Calculated properties

## Cd3CaF8 (space group Pm-3m, no. 221)
LDA (VWN) results
remark: doubtful: it includes the strain energy of another functional's geometry
mixing energy relative to CaF2 and CdF2 in the Fm-3m structure: 2.482 meV per atom